First-principles data

Nb<sub>4</sub>CrB<sub>6</sub> (space group No. 65)
functional: PET-OMat-S (machine-learned potential)
shear modulus (Hill average): 182.4 GPa
Young's modulus (Hill average): 445.3 GPa
Poisson's ratio (Hill average): 0.220
longitudinal speed of sound in a polycrystal: 8.530 km/s
transverse speed of sound in a polycrystal: 5.109 km/s
elastic Debye temperature: 767.3 K

Yb<sub>2</sub>PdAuSb<sub>2</sub> (space group No. 115)
functional: r2SCAN meta-GGA
shear modulus (Hill average): 34.07 GPa
Young's modulus (Hill average): 89.18 GPa
elastic constant C11: 124.7 GPa
elastic constant C12: 51.19 GPa
elastic constant C13: 57.87 GPa
elastic constant C33: 116.8 GPa